Computed values

* Ca2Sb [I4/mmm]: r²SCAN+rVV10 average vibrational frequency of the calcium atoms 152 cm⁻¹, average vibrational frequency of the antimony atoms 94 cm⁻¹
* half-Heusler BiPtSc, absolute temperature 300 K: DFT (r2SCAN) upper cut-off frequency enclosing 50% of the integrated spectral thermal conductivity κ(ω) for 100 nm grains 58 cm⁻¹, upper cut-off frequency enclosing 90% of the integrated spectral thermal conductivity κ(ω) for 100 nm grains 122 cm⁻¹
* CuC6H8O4·2H2O [P-1]: r²SCAN+rVV10 highest phonon frequency ω_max 3244 cm⁻¹, ωLO,max at Γ 3230 cm⁻¹, mean phonon frequency 1139 cm⁻¹, Debye temperature from the first moment of the phonon density of states 2184 K, widest gap in the phonon density of states 1248 cm⁻¹, zero-point energy (ZPE) 211.7 meV per atom
* Zr6CoCl15 [Im-3m]: hybrid DFT (HSE06) electronic dielectric constant 4.43, optical index n 2.10, refractive index anisotropy (Δn) 0.000, sub-bandgap reflectance 0.127, electronic polarisability 68.9 Å³ per formula unit